DFT results

wurtzite ZnO in P63mc, C on O's site, charge 0, spin 1, about C1 symmetry, nucleus: Zn with 3 O at 1.95 to 1.99 Å and 1 C at 2.04 Å, 2.04 Å from the atom with the most spin
functional: HSE06
quadrupole coupling constant of ⁶⁷Zn: 7.81 MHz
quadrupolar asymmetry parameter η$_{Q}$: 0.81
atomic spin population (Voronoi partitioning): 0.104 electrons
l = 0 projected spin population in the atom's PAW sphere: 0.016 electrons
integrated p spin density inside the atomic PAW sphere: 0.040 electrons
d contribution to the site's PAW-sphere spin magnetisation: 0.039 electrons